Simulation summary

With r²SCAN, we obtain for the (0001) facet of trigonal rubidium hexafluorohafnate in P-3m1 (terminated by Rb over 3 F) a mean of the two principal surface stresses (tension positive) of 0.0 N/m.
Calculations on the (001) facet of monoclinic Mo2FeS4 in C2/c (terminated by a half-occupied layer of Fe over S) with r²SCAN yield a mean of the two principal surface stresses (tension positive) of -0.2 N/m.
Calculations on the (101) facet of orthorhombic chrome carbide in Pnma (terminated by C over Cr, Cr and CrC) with r²SCAN yield a mean of the two principal surface stresses (tension positive) of 0.7 N/m.
Calculations on the (100) facet of monoclinic Co2Zr2Sc3 in C2/m (terminated by a half-occupied layer of Sc over Sc and Zr) with r²SCAN yield a mean of the two principal surface stresses (tension positive) of 1.1 N/m.
With r²SCAN, we obtain for the (110) facet of tetragonal Nb5Sb4 in I4/m (terminated by Sb over Nb) a mean of the two principal surface stresses (tension positive) of -0.3 N/m.
Calculations on the (0001) surface of hexagonal Y2O2S in P-3m1 (ending in O over Y) with r²SCAN yield a mean of the two principal surface stresses (tension positive) of 4.3 N/m.
With r²SCAN, we obtain for the (112) facet of tetragonal Ca5Ge3 in I4/mcm (terminated by a half-occupied layer of Ca over Ca) a mean of the two principal surface stresses (tension positive) of 0.7 N/m.
Calculations on the (01-1) facet of triclinic C14H14CuN4O8 in P-1 (terminated by H over H (out of CH), C (out of CH), O, H (out of CH), CN, C (out of CH) and CH) with r²SCAN+rVV10 yield a mean of the two principal surface stresses (tension positive) of 0.1 N/m.
Calculations on the (001) surface of Cu2MgGeTe4 in I-42m (ending in half a plane of Cu over 2 Te) with r²SCAN+rVV10 yield a mean of the two principal surface stresses (tension positive) of 0.1 N/m.
Calculations on the (100) surface of Li2Sm2Ge3 in Cmcm (ending in Li2Sm2Ge3 over Li2Sm2Ge3) with r²SCAN yield a mean of the two principal surface stresses (tension positive) of 0.0 N/m.
Calculations on the (112) facet of tetragonal ZnNiCaSi2 in I-4m2 (terminated by Si over CaNiZn) with r²SCAN yield a mean of the two principal surface stresses (tension positive) of 0.4 N/m.
Calculations on the (10-10) facet of trigonal ZrHf2C3 in P-3m1 (terminated by a half-occupied layer of ZrC over HfC) with r²SCAN yield a mean of the two principal surface stresses (tension positive) of -0.7 N/m.